Calculated properties

## Cs2Li2SiO4 (P-1)
r2SCAN results
average volume per atom: 16.0 Å^3/atom

## lithium barium orthophosphate (P63)
PBE results
average volume per atom: 14.5 Å^3/atom